Simulation summary

[LAK on r2SCAN geometries] amorphous In-Ga-Zn oxide (In:Ga:Zn = 2:1:1), O atom (bonded to 3 In; 3.48 Å from the defect) at an O vacancy holding one H (charge -1; as H on metal; the missing O was bonded to 1 In, 1 Ga and 1 Zn; nearest metals Ga at 1.5 Å, In at 1.9 Å, Zn at 2.4 Å, Ga at 3.4 Å and Ga at 3.6 Å) (remark: such values missed their lab check; a learned potential made the glass; it may ionize in a larger cell; metals trap two of the electrons, and in HSE06 such forms are almost never as stable as charge +1): ¹⁷O quadrupole coupling constant (C_Q) = 3.31 MHz
[HSE06] β-Ga2O3 (C2/m), Sr on Ga's site, charge 0, spin 1/2, on the Ga site with 6 O at a mean 2.00 Å, about C1 symmetry, nucleus: Ga with 4 O at 1.81 to 1.90 Å, 1.9 Å from the atom with the most spin (remark: a lower, rearranged state exists; the isotropic part lacks core polarization): principal value of A(⁶⁹Ga) closest to zero = -58.9 MHz, ⁶⁹Ga A-tensor eigenvalue of intermediate magnitude = -61.4 MHz, ⁶⁹Ga principal hyperfine coupling constant (largest in magnitude) = -63.8 MHz
[r2SCAN] amorphous In-Ga oxide (In:Ga = 3:1), O atom (bonded to 4 In; 3.11 Å from the defect) at interstitial H (charge +1; as a hydroxyl; nearest metals In at 2.4 Å, In at 2.6 Å, In at 2.6 Å, In at 2.8 Å and In at 2.9 Å) (remark: such values missed their lab check; a learned potential made the glass): ¹⁷O quadrupole coupling constant (C_Q) = 1.78 MHz, EFG tensor asymmetry = 0.44
[HSE06-D3(BJ)//r2SCAN+rVV10] Ge(111), with one H on each top Ge atom, etch step (*Ge)GeBr3 + HCl(g) → *GeH + GeBr3Cl(g) (HCl breaking the last Ge-Ge back bond), 1.25 nm² cell (remark: its k-points omit Γ, so the gap may be too wide): E_LUMO of the reacted slab (E_vac = 0, any gas product removed) = -3.06 eV
[r2SCAN] amorphous In-Ga oxide (In:Ga = 1:5), O atom (bonded to 1 In and 2 Ga; 2.67 Å from the defect) (the lower in shift of 2 such) at interstitial H (charge +1; as a hydroxyl; nearest metals Ga at 2.4 Å, Ga at 2.5 Å, In at 2.5 Å, Ga at 2.7 Å and Ga at 3.3 Å) (remark: not checked against measurements; a learned potential made the glass; without the cell's charged background, about 0.2 eV higher per unit of positive charge; with the core hole its sign may differ): initial-state ΔBE(O 1s) vs. the O mean in the defect-free film = -0.20 eV, ΔE_B(O 1s, initial state) with respect to the same site in the defect-free cell = -0.14 eV
[ωB97M-V//r2SCAN+rVV10] ZrCp(NMe2)3 adsorbed on bare GaN(10-10), molecular adsorption, coverage 0.55 nm⁻² (remark: not checked against measurements; partly dissociated, with a bond stretched by over 18%): adsorption energy (negative if bound) = -4.15 eV
[transition-state theory on rev-vdW-DF2//r2SCAN+rVV10] α-cristobalite SiO2(101) with 4.9 single silanols per nm², etch step (*NH)(*O)2SiF + HF(g) + HF(g) → (*NH)(*O)SiF2 + *OH + HF(g) (HF breaking the Si-O back bond, with a second HF as the proton's relay; NH in place of one of the site's O neighbours), 1.63 nm² cell (remark: r2SCAN+rVV10 missed its lab check on barriers; a higher saddle may lie on the way): log₁₀[k(25 °C)/s⁻¹] for reaction from the adsorbed complex = -12.1, log₁₀[k(250 °C)/s⁻¹] for reaction from the adsorbed complex = -1.9
[RPBE//rev-vdW-DF2] reaction Ni(CH2CHCH2)(Cp)* → Ni(Cp)* + CH2CHCH2* on Al-terminated Ni2Al3(10-11) (remark: this method puts whole depositions too far uphill): ΔE of reaction with adsorbates at infinite separation = -3.10 eV
[HSE06] zinc-blende GaAs, molybdenum interstitial defect, lowest-energy configuration for each charge state: (+/0) donor level above the valence band = 0.86 eV, rate of change with pressure of E_T − E_V for the (+1/0) level = -15 meV/GPa, rate of change with pressure of E_C − E_T for the (+1/0) level = 132 meV/GPa
[r2SCAN] single interstitial Zn atom in a-Zr₂Al₂O₇, in charge state +2, E_F = (E_VBM + E_CBM)/2, averaged over the most favourable site per cell (remark: not checked against measurements; a learned potential made the glass): solution energy relative to bulk Zn = -0.13 eV, E_sol (ref. free Zn atom) = -1.61 eV
[r2SCAN] an extra Ta atom in amorphous Al2O3, charge +2, mean over cells' lowest sites (remark: a learned potential made the glass): Ta Bader charge = 1.75 e, net magnetic moment (spin) = 1 μB
[rev-vdW-DF2] Ta_4 on fully CH₃-terminated Si(111) (one CH₃ on each top Si atom), best structure from the search, no reaction with the substrate (remark: the same calculation in r2SCAN+rVV10 missed its lab check; includes a change of depth between the clusters; rests on an intact structure that is metastable against reacting with the surface): reaction energy for dissociation into adsorbed fragments of 2 and 2 atoms = 7.36 eV
[transition-state theory on PBEsol] fluorine adatom on rhodium (110) (remark: the same calculation in r2SCAN+rVV10 missed its lab check on barriers; only a scale, as the barrier is under 3 kT): adatom hop rate per path along the easy diffusion direction at 400 °C = 4.8e+11 s⁻¹
[r2SCAN with a full core hole] a-In–Ga–Zn–O with cation ratio In:Ga:Zn = 1:1:2, O atom (neighbours Zn at 1.95 Å (which has 4 O), Zn at 2.00 Å (4 O), Zn at 2.04 Å (4 O), Zn at 2.07 Å (4 O)), undefected host, quenched structure no. 6, broadening width 1 eV, energies corrected to reproduce the experimental peak in ZnO (remark: such values missed their lab check; a learned potential made the glass): O K-edge absorption onset at a cross section of 0.25 Mb = 531.91 eV, O K-edge absorption centroid position in the 528–548 eV window = 538.20 eV, oxygen K-edge absorption peak energy (1st of 2 peaks) = 533.8 eV, E_peak (O K-edge XAS, 2nd of 2 peaks) = 540.6 eV
[r2SCAN with half a core hole] low-density a-InGaZnO₄ (ρ = 5.24 g/cm³), O atom (neighbours Ga at 1.81 Å (which has 4 O), Zn at 2.01 Å (4 O), In at 2.08 Å (5 O)), undefected host, quenched structure no. 8, broadening width 1 eV, energies corrected to reproduce the experimental peak in ZnO (remark: such values missed their lab check; a learned potential made the glass): O K-edge XANES peak energy (peak 5 of 5) = 545.4 eV
[r2SCAN] non-crystalline In-Zn oxide of metal composition In:Zn = 5:1, In atom (bonded to 5 O; 3.69 Å from the defect) at an O vacancy holding two H (charge 0; as two H on metals; the missing O was bonded to 3 In; nearest metals In at 2.0 Å, In at 2.3 Å, In at 2.5 Å, Zn at 2.9 Å and In at 3.4 Å) (remark: such values missed their lab check, which had only other elements; a learned potential made the glass): C_Q(¹¹⁵In) = 120 MHz, EFG tensor asymmetry = 0.34
[optB88-vdW//rev-vdW-DF2] reaction CoCp(CO)2* → CoCp(CO)* + CO* on Co/Si-terminated CoSi2(110) (remark: the same calculation in rev-vdW-DF2 missed its lab check; it probably has a faster way to split): activation energy from the adsorbed reactant = 0.33 eV, transition-state energy relative to the gas-phase reactant = -1.49 eV
[r2SCAN+rVV10] Pca2₁ HfO₂ with 12.5% Sc on cation sites, compensated by vacancies on 3.12% of O sites, ε = -2% (biaxial), (001) film, Hf₂₈Sc₄O₆₂ SQS supercell, uniform P reversal along the tetragonal-mediated path (remark: not checked against measurements; the tetragonal structure is distorted): polarisation switching barrier = 54.7 meV per formula unit, reaction energy of polarization switching, E_final − E_initial, without dopant rearrangement = 24.8 meV per formula unit, P_s = ΔP/2 along the c axis = 46.7 μC cm⁻²
[DD-RSH-CAM] antimonselite (Sb₂Se₃), calcium dopant on an antimony site, 4c site, 6-fold coordinated by selenium, average site–Se distance 2.95 Å: minimum Ca–Se interatomic distance in charge state +1 = 2.93 Å, displacement of Ca from the lattice site in charge state +1 = 0.68 Å, minimum Ca–Se interatomic distance in charge state -1 = 2.92 Å, displacement of Ca from the lattice site in charge state -1 = 0.32 Å
[LAK on r2SCAN geometries] GaSb (F-43m) with Se on 6.25% of the Sb sites (1.1×10²¹ cm⁻³), periodic array of neutral dopants, at the undoped r2SCAN+rVV10 lattice, no spin-orbit coupling (remark: not checked against measurements): energy of the L valley above the CBM (undoped) = 0.132 eV, L-valley energy shift with respect to the CB edge due to doping = 0.244 eV, energy separation of the Δ valley at 0.81 ΓX from the conduction band edge in the undoped material = 0.467 eV, doping-induced change in the Δ-valley energy (k = 0.81 ΓX) relative to the conduction band edge = 0.276 eV
[PBEsol on HSE06 geometries] baddeleyite-type HfO₂, magnesium dopant on a hafnium site next to a nitrogen dopant on an oxygen site, charge 0, spin 1/2, on the O site with 3 Hf at a mean 2.08 Å, about C1 symmetry, nucleus: Hf with 7 O at 2.05 to 2.25 Å, 3.02 Å from the atom with the most spin (remark: the isotropic part lacks core polarization): isotropic hyperfine coupling constant of ¹⁷⁷Hf = 22.3 MHz, ¹⁷⁷Hf anisotropic hyperfine parameter b (A∥ = a + 2b) = 2.57 MHz
[HSE06 on r2SCAN geometries] non-crystalline In-Ga oxide of metal composition In:Ga = 1:1, Ga atom (bonded to 4 O; 2.92 Å from the defect) at interstitial H (charge -1; as a hydroxyl; nearest metals Ga at 2.6 Å, In at 2.7 Å, In at 2.9 Å, In at 2.9 Å and Ga at 2.9 Å) (remark: such values missed their lab check; a learned potential made the glass; metals trap two of the electrons, and in HSE06 such forms are almost never as stable as charge +1): ⁷¹Ga quadrupolar coupling constant C_Q = -36.0 MHz
[HSE06] sinoite (Si₂N₂O), manganese dopant on a silicon site, +1 charge state, S = 1, near-C1 symmetry: net spin magnetization summed over all Mn sites = 1.93 electrons, net spin magnetization summed over all N sites = -0.01 electrons, net spin magnetization summed over all O sites = 0.02 electrons, net spin magnetization summed over all Si sites = 0.05 electrons
[HSE06 ΔSCF on r2SCAN geometries] amorphous In-Ga-Zn oxide (In:Ga:Zn = 2:3:1), Ga atom (with a share of the trapped electrons; neighbours O at 1.86, 1.93 and 1.94 Å; nearest metal Ga at 2.49 Å; 3.1 Å from the defect) at interstitial H (charge -1; as a hydroxyl; nearest metals In at 2.3 Å, Ga at 2.5 Å, Ga at 2.6 Å, Ga at 2.7 Å and Zn at 3.0 Å) (remark: not checked against measurements; a learned potential made the glass; metals trap two of the electrons, and in HSE06 such forms are almost never as stable as charge +1; includes a lasting rearrangement of the glass; without the cell's charged background, about 0.2 eV higher per unit of positive charge): Ga 2p binding energy relative to the average for gallium in the defect-free film = -0.41 eV
[ωB97M-V/SMD//B3LYP-D4] the aqueous cleavage of the Si-O bond of SiF3-OAl(OH)2(H2O) (a cluster model of a silicate of Al) by water (helped by H3PO4), 3 further explicit waters, etchant at 1 mol/L, associative path (remark: this method missed its lab check; in ωB97M-V/SMD it lies below a neighboring minimum, so is no barrier from that side; includes the metal's uptake of water; the metal may hold too few waters; forms with a further bridge, which can be much lower, were left out): Gibbs free energy of TS3 (H transfer) relative to the separated reactants at 25 °C = -27.6 kJ/mol
[r2SCAN ΔSCF on HSE06 geometries] orthorhombic Hf0.5Zr0.5O2(100) on amorphous SiO2, added Al atom (bonded to 4 O at 1.74 to 1.84 Å; 1.2 Å into the orthorhombic Hf0.5Zr0.5O2 from the interface) at an O vacancy with 2 Al in place of Hf and Zr beside it (charge -2; 1.0 Å into the orthorhombic Hf0.5Zr0.5O2 from the interface) in a stack (remark: atoms' shifts narrowly missed their lab check; one small model of the interface; the alloy is an ordered stand-in): core-level Al 2p binding energy (from the valence band maximum of orthorhombic Hf0.5Zr0.5O2, calibrated to one measured line) = 71.65 eV
[r2SCAN+rVV10] 8-formula-unit perovskite BaTiO₃ cell containing 2 In in place of Ti and 1 vacant O site, lowest in energy of the arrangements tried, cell shape and volume relaxed, space group P1 (remark: not checked against measurements): effective CN of In atoms = 5.9, maximum In displacement from the ideal position = 0.05 Å, mean titanium–ligand distance = 1.919 Å, smallest nearest-neighbor distance around Ti = 1.835 Å, effective CN of Ti atoms = 4.9, maximum Ti displacement from the ideal position = 0.24 Å
[HSE06-D3(BJ)//r2SCAN+rVV10 with a CCSD(T) cluster correction] a-Si₃N₄ surface model with 4.3 NH₂ sites and 4.3 NH sites per nm², etch step (*N)3SiF + HCl(g) → (*N)2SiClF + *NH (HCl breaking the Si-N back bond), Si site with initial bond lengths Si-F 1.61 Å and Si-N 1.74, 1.74, 1.75 Å, breaking the 1.74 Å bond, 1.16 nm² cell (remark: r2SCAN+rVV10 missed its lab check on barriers; a higher saddle may lie on the way; its edge-sharing tetrahedra may be unusually reactive; one patch of a glass that a learned potential made; one site of one small amorphous model; the saddle covers only a later part of the step; the saddle covers only part of the step; the surface is metastable, as it has a lower form): ΔE‡_rev = 1.87 eV
[PBE0-D3(BJ) on r2SCAN+rVV10 geometries] amorphous Hf2Si2O5N2, reaction Si-O + HCl → Si-Cl + H-O of one molecule with one Si-O bond, at one 1.62 Å bond picked as typical, with the attacked Si bonded to 4 O, and the leaving O to 1 Si and 2 Hf at angles of 125° and 126° to the bond (remark: the same calculation in r2SCAN+rVV10 missed its lab check on reaction energies; a learned potential made the glass; other bonds change too; the search is unsure in glasses with a metal; the molecule falls apart with no barrier; the attacked bond doesn't fully break): energy of reaction from the separated gas molecule and glass, negative when energetically favored = 2.39 eV
[rev-vdW-DF2//r2SCAN+rVV10] HBr-covered rutile SnO₂(110) (0.8 HBr/nm², initially bare), reaction HBr(g) → HBr(surface, split or whole), in-plane supercell area: 1.29 nm2 (remark: not checked against measurements; sensitive to the slab's thickness): mean reaction energy between zero coverage and this coverage = -2.26 eV
[r2SCAN ΔSCF on r2SCAN+rVV10 geometries] hydroxylated anatase TiO₂(001) surface (4.7 terminal OH/nm²), surface O atom (bonded to Ti, and to Ti of the adsorbate; accepting an H bond from O; 0.1 Å above the adsorbate-free surface's top heavy atom) beside the adsorbed product of the step O-H* + Ti(NEtMe)4 → O-Ti(NEtMe)3* + HNEtMe, adsorbed at an areal density of 0.78/nm² (remark: its lab check passed, but had no case like this; the real surface's full reconstruction is left out; the product may have lower forms): BE(O 1s) relative to E_vac of the surface prior to adsorption (single-line experimental calibration) = 535.58 eV, ΔBE(O 1s) vs. the substrate peak = -0.08 eV, O 1s CLS in the initial-state approximation, relative to the substrate peak = -0.36 eV, final-state relaxation term in BE(O 1s) − BE(substrate O 1s) = 0.28 eV
[PBEsol] Pca2₁ Hf₀.₅Zr₀.₅O₂ with 3.12% Ba on cation sites, compensated by vacancies on 1.56% of O sites, Zr₁₆Hf₁₅BaO₆₃ SQS supercell, one configuration, matched to the polar phase's (001) plane at -1% biaxial strain, own lowest-energy orientation (remark: not checked against measurements): shortest pseudocubic lattice parameter = 4.987 Å, intermediate pseudo-cubic cell parameter = 5.118 Å, longest edge of the pseudocubic cell = 5.210 Å